r2SCAN+rVV10, averaged at 300 K predicts that calcium mercury oxide (CaHgO2) in #166 has an average hole effective mass of 1.53 m₀.
r2SCAN, averaged at 300 K predicts that mercury bromide (HgBr) in #139 has an average hole effective mass of 0.89 m₀.
r2SCAN+rVV10, averaged at 300 K gives copper titanium telluride (Cu4TiTe4) in #215 an average hole effective mass of 0.81 m₀.
r2SCAN, averaged at 300 K gives Bi2IInSe4 in #160 an average hole effective mass of 1.87 m₀.
r2SCAN+rVV10, averaged at 300 K gives potassium copper aluminum selenide (KCuAl2Se4) in #40 an average hole effective mass of 0.80 m₀.
r2SCAN+rVV10, averaged at 300 K predicts that cesium tin bromide (CsSnBr3) in #167 has an average hole effective mass of 0.08 m₀.
r2SCAN, averaged at 300 K gives Y2ZnGa2O7 in P63mc an average hole effective mass of 8.93 m₀.
r2SCAN+rVV10, averaged at 300 K gives thallium niobium sulfide (TlNbS3) in #62 an average hole effective mass of 1.30 m₀.